Simulation summary

When a V_S⁰ center (site 1 of 3) in monoclinic W₄Se₅S₃ (space group Cm) (24-site supercell) is calculated with PBE+D3(BJ), the average outward displacement of the defect's nearest neighbors is -0.058 angstrom and the largest displacement of a host atom is 0.108 angstrom.
When cubic MgCr₂Se₄ (magnesium chromium selenide) (space group Fd3̄m) is calculated with LAK, the total magnetic moment per atom is 0.9 μ_B/atom.
We ran PBE+D3(BJ) on a two-dimensional crystal of monoclinic ZrTiSe₃Te (space group Pm) (1 ML) and found that its avg. NN distance r_NN is 2.623 angstrom, its distance between the outermost atomic planes is 3.508 angstrom, its cell length a is 3.627 angstrom and its lattice parameter b is 6.372 angstrom.
We ran DFT (PBEsol) on monoclinic Pb₆S₃Se₂Te (space group C2/m) and found that its shortest interatomic contact is 2.918 angstrom.
We ran rev-vdW-DF2 on a Zn_Fe center in CdI2-type FeI₂ (1 out of 8) and found that its cell length a is 3.984 angstrom, its c lattice constant is 6.619 angstrom, its average distance from the impurity site to the 6 nearest atoms is 2.832 angstrom and its relative change in volume per atom is 1.162 %.
When the (112̄0) facet of trigonal NiTeSe (space group P3m1) (3.7 Å slab) is calculated with DFT (PBE), the conduction band minimum below the vacuum level is 4.2 eV.
We ran DFT (PBEsol) on the (101) facet of tetragonal RuNiSi₄ (ruthenium nickel silicide) (space group P4/mmm) (6.3 Å slab) and found that its E_vac − E_F is 5.1 eV.
We ran DFT (PBE) on the (001) facet of alpha-cristobalite-like CO₂ (4.2 Å slab) and found that its calculated band gap E_g is 5.2 eV.